Within PBEsol ΔSCF on r²SCAN+rVV10 geometries, a surface Ir atom (bonded to 9 Ir, and to C of the adsorbate; 1.1 Å below the adsorbate-free surface's top heavy atom) beside the adsorbed product of the step Ru(EtCp)2 → C14H17Ru* + H* (Ru(EtCp)2 dissociates at a C-H bond of an ethyl's CH3) on Ir(111), with a quarter layer of O in fcc hollows (2×2) (coverage 0.98 per nm²) (remark: its lab check passed, but had no case like this; the product may have lower forms) is found to have an EB(Ir 4f7/2) (EF = 0, calibrated to one experimental line) of 60.39 eV and a ΔEB(Ir 4f7/2) relative to the substrate line of -0.41 eV.